Formula & Space group & Theory & Result \\
\hline
BrGdO & P4/nmm, No. 129 & r2SCAN+rVV10 & exfoliation energy 18.7 meV/Å² \\
HoTe$_{3}$ & Cmcm, No. 63 & r2SCAN+rVV10 & exfoliation energy 23.0 meV/Å²; exfoliation energy without the dispersion term 6.4 meV/Å² \\
INbO$_{6}$ & P312, No. 149 & r2SCAN+D4 & exfoliation energy 13.4 meV/Å² \\
CrOCl & Pmmn & r2SCAN+U+rVV10 & exfoliation energy 15.0 meV/Å²; exfoliation energy without the dispersion term 2.3 meV/Å² \\
Cl$_{2}$Fe$_{3}$O$_{10}$Si$_{4}$ & P$\bar{1}$, No. 2 & r2SCAN+U+rVV10 & exfoliation energy 17.0 meV/Å²; exfoliation energy without the dispersion term 2.9 meV/Å² \\
La2SbI2 & P-3m1 & vdW-DF3-opt2 & exfoliation energy 13.3 meV/Å² \\
O$_{4}$Sn$_{2}$Th & I4/mmm, No. 139 & vdW-DF-cx & exfoliation energy 32.4 meV/Å² \\
CuI & P4/nmm, No. 129 & r2SCAN+D4 & exfoliation energy 14.1 meV/Å² \\